- LaAu2AgAl2 in P-3m1, neutral Ag vacancy, 24-atom cell, from the pure elements: r²SCAN E_form 0.7 eV
- Al4In4As5Sb3 in Cm, monoclinic, neutral Sb vacancy defect (next to 1 Al and 3 In), 32-atom simulation cell, with respect to the elemental phases: r²SCAN E_form 2.3 eV
- In2MnZr6 in P-62m, hexagonal, neutral Zr vacancy defect (14-fold site), 27-atom simulation cell, with respect to the elemental phases: r2SCAN+rVV10 E_form 3.1 eV
- Sn12GeSiO16 in P3m1, trigonal, neutral O vacancy defect (site 6 of 8), 30-atom simulation cell, with respect to the elemental phases: TPSS (remark: doubtful: it includes the strain energy of another functional's geometry) E_form 3.7 eV
- HfSbSe4 in C2/m, neutral Sb-on-Hf antisite, 36-atom cell, from the pure elements: r2SCAN+D3(BJ)-ATM (remark: doubtful: it includes the strain energy of another functional's geometry) E_form 4.1 eV
- Ga4Al4N7P in Cm, neutral N vacancy (site 4 of 7), 32-atom cell, from the pure elements: TM (remark: doubtful: it includes the strain energy of another functional's geometry) E_form 3.6 eV
- Cu5Pt5Y2 in Pmmm, orthorhombic, neutral interstitial H atom, 24-atom simulation cell, with respect to the elemental phases: r2SCAN+rVV10 (remark: doubtful: it includes the strain energy of another functional's geometry) E_form 0.2 eV
- ZrSc5Sb6 in C2/m, monoclinic, neutral Sc vacancy defect (site 2 of 3), 48-atom simulation cell, with respect to the elemental phases: r²SCAN E_form 3.0 eV
- KTe3O6F in R-3, rhombohedral, neutral F vacancy defect, 44-atom simulation cell, with respect to the elemental phases: r2SCAN+D4 (remark: doubtful: it includes the strain energy of another functional's geometry) E_form 4.7 eV
- PtSn2S4Se2, neutral S vacancy defect (site 2 of 4) in a sheet, 27-atom simulation cell, with respect to the elemental phases: r2SCAN+SOC (remark: doubtful: it includes the strain energy of another functional's geometry) E_form 2.2 eV
- Zn2Hg2CdTe5 in Cm, monoclinic, neutral Te vacancy defect (site 4 of 5), 30-atom simulation cell, with respect to the elemental phases: PET-OMAD-S+D3(BJ) (machine-learned potential) E_form 1.5 eV
- Rh8La3Sr in R3m, rhombohedral, neutral La vacancy defect (next to 4 La and 12 Rh), 36-atom simulation cell, with respect to the elemental phases: SevenNet-0 (machine-learned potential) E_form 2.3 eV
- InMo3S3 in P63/m, hexagonal, neutral native In interstitial, 28-atom simulation cell, with respect to the elemental phases: r²SCAN E_form 0.9 eV
- AuSbOS in P21, monoclinic, neutral S vacancy defect (3-fold site), 32-atom simulation cell, with respect to the elemental phases: HSE E_form 0.8 eV
- GaHf4N2 in P21/m, monoclinic, neutral Ga vacancy defect, 28-atom simulation cell, with respect to the elemental phases: SevenNet-0 (machine-learned potential) E_form 1.4 eV
- Ca3SbBr3 in Pm-3m, cubic, neutral Br antisite on the Sb site, 28-atom simulation cell, with respect to the elemental phases: r2SCAN+D4 E_form 1.2 eV
- CsKNa2Te2 in P4mm, neutral Ne interstitial, 24-atom cell, from the pure elements: r²SCAN E_form 0.2 eV
- Mg2Cd3ZnSe6 in Cm, neutral Mg vacancy (site 1 of 2), 36-atom cell, from the pure elements: GGA-PBEsol (remark: doubtful) E_form 4.8 eV
- MnSrAsO6 in P312, trigonal, neutral native O interstitial, 27-atom simulation cell, with respect to the elemental phases: r²SCAN (remark: doubtful: the run may have ended in a false, metastable or unconverged electronic or spin state) E_form 0.8 eV
- Zn6MgO7 in R3, rhombohedral, neutral O vacancy defect (site 2 of 3), 28-atom simulation cell, with respect to the elemental phases: DFT-LDA (remark: doubtful: it includes the strain energy of another functional's geometry) E_form 4.7 eV
- PtFeMnTi in F-43m, cubic, neutral Fe vacancy defect, 32-atom simulation cell, with respect to the elemental phases: MACE-MPA-0 (machine-learned potential) E_form 0.5 eV
- AgCsC2 in P42/mmc, tetragonal, neutral interstitial H atom, 32-atom simulation cell, with respect to the elemental phases: r2SCAN+rVV10 E_form 1.1 eV
- AlGa3As2Sb2 in Cmm2, orthorhombic, neutral Al antisite on the As site, 32-atom simulation cell, with respect to the elemental phases: HSE (remark: doubtful: it includes the strain energy of another functional's geometry) E_form 2.8 eV
- Ga2In2PAs3 in P-4m2, tetragonal, neutral In vacancy defect, 32-atom simulation cell, with respect to the elemental phases: GGA-PBEsol E_form 3.3 eV
- Sn3Rh9Y3Si2 in P-62m, hexagonal, neutral Rh vacancy defect (12-fold site), 34-atom simulation cell, with respect to the elemental phases: r2SCAN+D3(BJ) E_form 2.4 eV
- CuPt3Sc2Si4 in P-4m2, tetragonal, neutral Si antisite on the Pt site (5-fold site), 40-atom simulation cell, with respect to the elemental phases: r²SCAN E_form 2.4 eV
- CuAg3 in P4/mmm, tetragonal, neutral Cu vacancy defect, 32-atom supercell, Cu-rich conditions: r²SCAN E_form 0.5 eV
- Ga7InP7As in Cm, monoclinic, neutral P antisite on the Ga site (site 3 of 4), 32-atom simulation cell, with respect to the elemental phases: PET-OMat-S (machine-learned potential) E_form 2.4 eV
- Nb3CN2 in Cmc21, orthorhombic, neutral N antisite on the C site, 24-atom simulation cell, with respect to the elemental phases: GGA-PBEsol E_form -1.5 eV
- Al6GaAg2 in C2/m, monoclinic, neutral interstitial N atom, 27-atom simulation cell, with respect to the elemental phases: HSE (remark: doubtful: it includes the strain energy of another functional's geometry) E_form -0.3 eV
- GaIn2PSb2 in I-4m2, tetragonal, neutral Ga vacancy defect, 30-atom simulation cell, with respect to the elemental phases: MACE-MPA-0 (machine-learned potential) E_form 1.1 eV
- MgTiRh4Zn2 in P4/mmm, neutral Rh-on-Mg antisite, 32-atom cell, from the pure elements: r²SCAN E_form 1.8 eV